{"compound": "reaction H2* → 2 H* on Al-terminated θ-CuAl2(001) precovered with 9.6 Cl per nm²", "system": "1.46 nm² cell", "method": "harmonic transition-state theory on optB88-vdW//rev-vdW-DF2", "remark": "the same calculation in rev-vdW-DF2 missed its lab check on clean surfaces' barriers; the layer has a lower arrangement that the search missed; the saddle has no imaginary mode on a rigid slab; the surface itself rearranges; may include a further rebuilding of the surface; DFT didn't follow the whole path", "log10 of the reaction probability per collision from the gas (300 °C, if the layer doesn't block it)": -10.4}
{"compound": "amorphous InGaZnO4", "system": "In atom (with a share of the trapped electrons; neighbours O at 2.15, 2.16, 2.19 and 2.20 Å; nearest metal Ga at 2.92 Å; 4.7 Å from the defect) at an O vacancy holding one H (charge -1; as H on metal; the missing O was bonded to 2 Ga and 1 Zn; nearest metals Ga at 1.9 Å, Zn at 2.5 Å, Ga at 2.9 Å, Ga at 3.1 Å and In at 3.6 Å)", "method": "LAK on r2SCAN geometries", "remark": "such values missed their lab check, which had only other elements; a learned potential made the glass; metals trap two of the electrons, and in HSE06 such forms are almost never as stable as charge +1; includes a lasting rearrangement of the glass", "quadrupole coupling C_Q of ¹¹⁵In [MHz]": 176, "field-gradient asymmetry η": 0.23}
{"compound": "gas-phase reaction Pt(MeCp)(CH3)3 → Pt(CH3)3 + MeCp", "method": "optB88-vdW//PBE0-D3(BJ)", "remark": "not checked against measurements", "reaction enthalpy at 298 K [kJ/mol]": 267.3}
{"compound": "hydrogenated a-C containing 36 atom % H (C96H54 supercell)", "system": "one H2O molecule, at one cell's bottleneck, in a ring of 17 C atoms, centred 1.56 Å from the nearest atom of the undisturbed glass, closest contact O to H 1.92 Å", "method": "r2SCAN+rVV10", "remark": "not checked against measurements; the glass is a bond-switching model; for the intact gas, which may also react with the glass", "barrier to permeation (highest point of the easiest path through the glass, relative to the free gas) [eV]": 1.04, "barrier to diffusion (highest point of the easiest path through the glass, relative to the lowest site) [eV]": 1.62, "zero-point correction to the barrier to permeation [eV]": 0.10}
{"compound": "gas-phase dissociative ionization e⁻ + Hf(tBu)Cl3 → HfCl3 + tBu⁺ + 2 e⁻", "method": "ωB97M-V//ωB97X-D3(BJ)", "remark": "not checked against measurements", "thermochemical threshold energy at 0 K [eV]": 9.60}
{"compound": "[Cu(NH3)3(H2O)2]²⁺(aq) + NH3(aq) ⇌ [Cu(NH3)4(H2O)]²⁺(aq) + H2O", "method": "PBE0-D3(BJ)/SMD//B3LYP-D4 with 12 explicit outer waters", "remark": "the same calculation in ωB97M-V/SMD missed its lab check; the method's mean absolute error on like measurements is 2.2 log units", "log10 of the binding constant at 25 °C": 2.0}
{"compound": "NbSi2", "space_group": "P6222", "system": "Nb on Si's site paired with one Si vacancy", "method": "PBEsol + transition-state theory with r2SCAN vibrations", "remark": "the same calculation in r2SCAN missed its lab check on diffusion in compounds; a lower path may exist", "log10 of the defect's own diffusion coefficient in cm²/s at 300 °C (in the basal plane)": -21.4}
{"compound": "InMe3 adsorbed on Ir(111), with a quarter layer of O in fcc hollows (2×2)", "system": "coverage 0.98 per nm², reacted: split into InCH3 (on Ir) and 2 × CH3 (on Ir), 2 In-C bonds opened", "method": "rev-vdW-DF2", "remark": "not checked against measurements; other products may be lower", "reactive adsorption energy from the gas (negative if exothermic) [eV]": -3.44}
{"compound": "Zn_Al near the a-Al2O3/a-InGaZn4O7 interface", "system": "5.2 Å into the amorphous Al2O3 from interface 1, at a site bonded to 4 O, Fermi level at the VBM of amorphous InGaZn4O7, against hcp Zn and fcc Al", "method": "HISS", "remark": "one site in one model; a hybrid's energy for a metal is a doubtful reference; not checked against measurements", "formation energy (charge +1) [eV]": 4.39, "formation energy (charge 0) [eV]": 6.05, "formation energy (charge -1) [eV]": 7.25}
{"compound": "the gas-phase reaction SiH3F → SiH2 + HF", "method": "transition-state theory on PBE0-D3(BJ)", "remark": "not checked against measurements; the saddle lies below the separated products", "log10 of the high-pressure rate constant in s⁻¹ (200 °C)": -24.9, "log10 of the high-pressure rate constant in s⁻¹ (300 °C)": -18.0, "log10 of the high-pressure rate constant in s⁻¹ (400 °C)": -13.2}
{"compound": "polar orthorhombic (Pca21) Hf0.5Zr0.5O2 with Ca on 3.12% of the cation sites and compensating vacancies on 1.56% of the O sites", "system": "(111) film at +1% biaxial strain, one quasi-random Zr16Hf15CaO63 cell, single domain, axis 1 the long one and 3 along the polarization as counted from fluorite", "method": "r2SCAN", "remark": "not checked against measurements", "piezoelectric constant e33 [C/m²]": -1.14, "piezoelectric constant e31 [C/m²]": -1.89, "piezoelectric constant e32 [C/m²]": -1.63, "piezoelectric constant e15 [C/m²]": -0.32, "piezoelectric constant e24 [C/m²]": 0.64}
{"compound": "dissociation of adsorbed IrF6 into adsorbed IrF5 and an adsorbed F atom on Si-terminated IrSi(011) (axes b < a < c)", "method": "RPBE//rev-vdW-DF2", "remark": "it probably has a faster way to split; the saddle is mainly another motion than the bond's breaking", "activation barrier from the adsorbed reactant [eV]": 0.30, "energy of the transition state relative to the gas-phase reactant [eV]": -3.12}
{"compound": "wurtzite ZnO", "system": "Zn vacancy defect, charge -1, spin 1/2, about Cs symmetry, nucleus: O with 4 Zn at 1.96 to 1.99 Å, 3.01 Å from the atom with the most spin, mean of 2 alike", "method": "HSE06", "net p spin on the atom (in its PAW sphere) [electrons]": 0.028}
{"compound": "atomic O adsorbed on fluorinated anatase TiO2(101), with 5.2 terminal F and 5.2 bridging F per nm²", "system": "coverage 0.86 per nm²", "method": "RPBE-D3//r2SCAN+rVV10", "remark": "not checked against measurements", "adsorption energy (negative if bound) [eV]": -1.46, "adsorption energy (against half a free O2 molecule) [eV]": 1.43}
{"compound": "polar Pca2₁ phase of Hf0.5Zr0.5O2 with 6.25 cat.% Ce", "system": "(111) film at -2% biaxial strain, one quasi-random Hf15Zr15Ce2O64 cell, uniform polarization reversal through the tetragonal structure", "method": "HSE06 on r2SCAN+rVV10 geometries", "remark": "not checked against measurements", "switching barrier [meV per formula unit]": 43.1}
{"compound": "dimerized Si(100)-(2×1) slab with one Si–NH2 and one Si–H bond per dimer (all Si–NH2 on the same side of the row)", "system": "band of the rock of CH3 bonded to Si (the 3rd highest in wavenumber of 3 such; 2 modes per cell) at the reacting site after the step N-H* + SiMe3(NMe2) → N-SiMe3* + HNMe2, 1.2 nm² cell", "method": "rev-vdW-DF2", "remark": "the product may have lower forms", "harmonic wavenumber (intensity-weighted mean) [cm-1]": 653}
{"compound": "Co(tmeda) adsorbed on Co/Si-terminated CoSi2(110)", "system": "tmeda: tetramethylethylenediamine", "method": "rev-vdW-DF2", "remark": "this method missed its lab check", "formation energy (against Co(s), CH4(g), NH3(g) and H2(g)) [eV]": 3.63}
{"compound": "amorphous Ga2O3", "system": "Ga atom (bonded to 5 O; 3.72 Å from the defect) at interstitial H (charge -1; as H on metal; nearest metals Ga at 1.6 Å, Ga at 2.1 Å, Ga at 2.8 Å, Ga at 2.8 Å and Ga at 3.5 Å)", "method": "LAK on r2SCAN geometries", "remark": "such values missed their lab check; a learned potential made the glass; usually not the lowest form at this charge", "quadrupole coupling C_Q of ⁷¹Ga [MHz]": -8.7}
{"compound": "AlN(10-10) (clean surface)", "system": "O atom (bonded to Mo, and to Al of the surface) of intact adsorbed MoO2Cl2, coverage 1.08 per nm²", "method": "r2SCAN on r2SCAN+rVV10 geometries", "remark": "partly dissociated, with a bond stretched by over 18%; at best metastable, as a reacted form is lower; less sure, as electrons probably drifted into a level that the hole pulls down", "Bader charge of O (with the core hole, counting its charge) [e]": -0.73, "adsorbate's gain of Bader electrons with the core hole (which overstates the charge transfer)": 0.34}
{"compound": "F in place of one Si atom in the top plane of the Si-terminated hexagonal MoSi2(10-11) surface", "system": "F relaxes off the site", "method": "RPBE on rescaled rev-vdW-DF2 geometries", "remark": "the same calculation in rev-vdW-DF2 missed its lab check on pure metals; metastable, as the impurity lies lower away from the site", "substitution energy (F taken from gaseous HF minus ½ H2, Si returned to solid Si) [eV]": 0.61, "segregation energy (from the like site 4.5 Å deep, negative if this site is favored) [eV]": -3.05}
{"compound": "F adsorbed on clean Ge(100)-p(2×2) with tilted dimers, 3.1 atoms/nm²", "system": "reaction 1/2 F2(g) → F(surface), 1.28 nm² cell", "method": "rev-vdW-DF2//r2SCAN+rVV10", "remark": "r2SCAN+rVV10 missed its lab check on metals", "mean reaction energy (from zero up to this coverage) [eV]": -3.50, "mean reaction energy (from 1.6 per nm² up to this coverage) [eV]": -3.47}
{"compound": "near-interfacial regular Si-O bond in model 2 of the amorphous SiO2/InGaZnO4 stack, both layers being amorphous", "system": "0.8 Å into the amorphous SiO2 from interface 2, total charge 0, reaction: Si-O + H2 → Si-H + H-O", "method": "r2SCAN+rVV10", "remark": "one path at one site in one model; more than one step, with one saddle converged; not checked against measurements", "energy of the transition state relative to the neutral site alone and H2 in the gas [eV]": 1.85}
{"compound": "H elimination from cyclo[CH2CH2CH2CHCHCH]* on Ru(10-15) to give chd* + H*", "system": "chd: 1,3-cyclohexadiene", "method": "r2SCAN+rVV10//rev-vdW-DF2", "remark": "the same calculation in rev-vdW-DF2 missed its lab check", "activation barrier from the adsorbed reactant [eV]": 0.16}
{"compound": "wurtzite GaN with La on 33.3% of the cation sites", "system": "(0001) film at -3% biaxial strain, one quasi-random Ga32La16N48 cell", "method": "r2SCAN", "remark": "not checked against measurements", "longitudinal sound speed along c at open circuit [km/s]": 5.62}
{"compound": "hexagonal Ti", "space_group": "P63/mmc, hexagonal", "system": "vacancy-trapped oxygen, O next to 5 Ti, including the vacancy's formation, O taken from O2 gas", "method": "PBEsol on rescaled r2SCAN geometries", "remark": "not checked against measurements; a site further from the vacancy may bind it more", "solution energy (without zero-point energy) [eV]": -3.58, "solution energy (with zero-point energy from r2SCAN) [eV]": -3.55}
{"compound": "F-atom loss on electron ionization of gaseous TiF3Cl (products: TiF2Cl⁺ + F + 2 e⁻)", "method": "B2GP-PLYP-D3(BJ)//ωB97X-D3(BJ)", "remark": "not checked against measurements", "thermochemical threshold energy at 0 K [eV]": 14.80}
{"compound": "amorphous HfO2 surface bearing 6.7 OH groups per nm²", "system": "chlorotrimethylsilane adsorbed, 1.19 nm² cell", "method": "r2SCAN+rVV10", "remark": "one patch of a glass that a learned potential made", "change in the cell's dipole moment on adsorption (positive if its positive end points outward) [e Å]": 0.24, "zero-point correction to the adsorption energy [eV]": 0.02, "harmonic entropy of adsorption (250 °C, 1 bar) [J/(mol K)]": -157}
{"compound": "pair of neutral Cl and Zn atoms in vacuum", "system": "lowest electronic state found, relative to the separate atoms", "method": "scalar-relativistic PBE0", "remark": "not checked against measurements", "interaction energy (1.8 Å apart) [eV]": -1.052, "interaction energy (2 Å apart) [eV]": -2.123}
{"compound": "sinoite (Si2N2O)", "system": "silicon–oxygen divacancy, charge -3, spin 1/2, about C1 symmetry, nucleus: N with 2 Si at 1.61 to 1.62 Å, 3.77 Å from the atom with the most spin", "method": "DD-PBE0 on HSE06 geometries", "isotropic ¹⁴N hyperfine coupling a [MHz]": 3.85, "axial ¹⁴N hyperfine coupling b (A∥ = a + 2b) [MHz]": 0.46, "quadrupole coupling eQVzz/h of ¹⁴N [MHz]": -1.14, "net spin on the atom (in its Voronoi cell) [electrons]": 0.014}
{"compound": "gas-phase dissociative electron attachment e⁻ + dioxane → C4H7O2⁻ (SMILES [CH]1COCCO1) + H", "system": "parent molecule: 1,4-dioxane", "method": "CCSD(T)//ωB97X-D3(BJ)", "remark": "not checked against measurements", "thermochemical threshold energy at 0 K [eV]": 3.75}
{"compound": "polar o-HfO2 with 6.25% of the cations replaced by Gd and 1.56% of the O sites left vacant as compensation", "system": "(001) film at +1% biaxial strain, one quasi-random Hf30Gd2O63 cell, single domain, axis 1 the long one and 3 along the polarization as counted from fluorite", "method": "r2SCAN+rVV10", "remark": "not checked against measurements", "elastic constant C44 [GPa]": 89, "elastic constant C55 [GPa]": 78, "elastic constant C66 [GPa]": 114}
{"compound": "bare monoclinic ZrO2(-111)", "system": "C atom (in CHO2; bonded to H and 2 O) of reacted HCOOH (split into CHO2 (on Zr) and H (on O)), coverage 0.75 per nm²", "method": "HSE06 ΔSCF on r2SCAN+rVV10 geometries", "remark": "not checked against measurements; other products may be lower; less sure, as electrons probably drifted into a level that the hole pulls down", "core-level C 1s binding-energy shift (relative to C bonded to H and 2 O in gaseous HCOOH) [eV]": -1.64}